First-principles data

LDA predicts that Hf<sub>2</sub>AlN MAX phase has a net magnetization of 0.00 μB per atom.
r2SCAN gives hexagonal EuGaGe (P6<sub>3</sub>/mmc) a net magnetization of 0.00 μB per atom.
r2SCAN gives La3Re2O9 (P-1) a net magnetization of 0.00 μB per atom.
r2SCAN+rVV10 gives monoclinic Nb<sub>2</sub>PdTe<sub>6</sub> (C2/m) a net magnetization of 0.00 μB per atom.